AlB3N2As2 in Imm2 by PBE+D3(BJ) -> density of states within about 0.2 eV of the Fermi level 0.042 states/eV per atom
Zr₂GaBi in Amm2, +1.5% [001]/[010] shear strain by DFT-LDA -> density of states within about 0.2 eV of the Fermi level 0.359 states/eV per atom, mean Fermi velocity 3.775 10⁵ m/s, energy relative to the unstrained cell 0.442 meV/atom, shear stress 0.459 GPa
PtPdSi in Amm2 by DFT-LDA -> density of states within about 0.2 eV of the Fermi level 0.213 states/eV per atom
Zr₂AlN in P6₃/mmc, biaxially strained by +2.4% in the (0001) plane, cell otherwise fixed by DFT (PBEsol) -> density of states within about 0.2 eV of the Fermi level 0.401 states/eV per atom, energy relative to the unstrained cell 19.35 meV/atom, mean in-plane stress, positive in tension 7.828 GPa
HfTa₃Si₂Ge₂ in Pm, at p = 3 GPa by LAK -> density of states within about 0.2 eV of the Fermi level 0.478 states/eV per atom
Co₂CrGa Heusler alloy by DFT-LDA -> density of states within about 0.2 eV of the Fermi level 1.092 states/eV per atom, mean Fermi velocity 1.203 10⁵ m/s, spin polarisation near the Fermi level 94.09 %, largest spin moment on one atom 1.621 μB
MoTiN₂ in P4/mmm by r2SCAN meta-GGA -> density of states within about 0.2 eV of the Fermi level 0.582 states/eV per atom, mean Fermi velocity 5.493 10⁵ m/s, shear modulus (Hill average) 125.0 GPa, Young's modulus (Hill average) 332.2 GPa, elastic constant C11 469.4 GPa, elastic constant C12 354.8 GPa
AgZn in P4/mmm by TPSS -> density of states within about 0.2 eV of the Fermi level 0.244 states/eV per atom, mean Fermi velocity 14.34 10⁵ m/s
CaPd2ZrSn2 in R3m by DFT-LDA -> density of states within about 0.2 eV of the Fermi level 0.750 states/eV per atom
LaFeSi in P4/nmm, under uniaxial strain of -0.5% in the [110] direction by DFT (PBEsol) -> density of states within about 0.2 eV of the Fermi level 0.893 states/eV per atom, energy relative to the unstrained cell 0.309 meV/atom, uniaxial stress, positive in tension -0.995 GPa
Hg₂Cd₂O₃S in P4/mmm by PBE+D3(BJ) -> density of states within about 0.2 eV of the Fermi level 0.136 states/eV per atom
NbMoS₃Se in P3m1, at p = 6 GPa by DFT-LDA -> density of states within about 0.2 eV of the Fermi level 0.420 states/eV per atom
C15 ZrMo₂ in Fd3̄m, biaxially strained by +1.6% in the (001) plane by DFT-LDA -> density of states within about 0.2 eV of the Fermi level 0.546 states/eV per atom, energy relative to the unstrained cell 6.464 meV/atom, mean in-plane stress, positive in tension 3.548 GPa
L12 Ni₃Ge by optB88-vdW -> density of states within about 0.2 eV of the Fermi level 0.611 states/eV per atom, mean Fermi velocity 1.395 10⁵ m/s
ordered PbGe₀.₂₅Sn₀.₇₅ in Cm by r2SCAN+rVV10 -> density of states within about 0.2 eV of the Fermi level 0.161 states/eV per atom
ordered VS₁.₅Se₀.₅, 2D sheet by DFT-LDA -> density of states within about 0.2 eV of the Fermi level 0.950 states/eV per atom, spin polarisation near the Fermi level -2.45 %, largest spin moment on one atom 0.136 μB
ThTc₂Si₂ in I4/mmm, biaxially strained by +1.6% in the (001) plane, cell otherwise fixed by optB86b-vdW -> density of states within about 0.2 eV of the Fermi level 0.991 states/eV per atom, mean in-plane stress, positive in tension 4.845 GPa
B1 ZrN, +1.5% strain along the [001] axis, no transverse cell relaxation by optB88-vdW -> density of states within about 0.2 eV of the Fermi level 0.345 states/eV per atom, mean Fermi velocity 9.884 10⁵ m/s, energy relative to the unstrained cell 4.456 meV/atom, uniaxial stress, positive in tension 7.357 GPa
ZrTi3NbN5 in I4mm by DFT (PBEsol) -> density of states within about 0.2 eV of the Fermi level 0.374 states/eV per atom
NaCl-type ScBi by DFT (PBEsol) -> density of states within about 0.2 eV of the Fermi level 0.202 states/eV per atom, mean Fermi velocity 6.117 10⁵ m/s
ordered Zr₀.₇₅Ti₀.₂₅Si in Pm by DFT-LDA -> density of states within about 0.2 eV of the Fermi level 0.288 states/eV per atom
SnCdSeTe in R3m, using the SnGeSeTe cell parameters by optB88-vdW -> density of states within about 0.2 eV of the Fermi level 0.134 states/eV per atom
TiAlN₂ in P4̄m2 by DFT (PBEsol) -> density of states within about 0.2 eV of the Fermi level 0.555 states/eV per atom, mean Fermi velocity 3.109 10⁵ m/s
MnFe₂Co in Cmmm, biaxially strained by +4.5% in the (100) plane by SCAN -> density of states within about 0.2 eV of the Fermi level 0.666 states/eV per atom, mean Fermi velocity 4.092 10⁵ m/s, spin polarisation near the Fermi level -6.04 %, largest spin moment on one atom 2.613 μB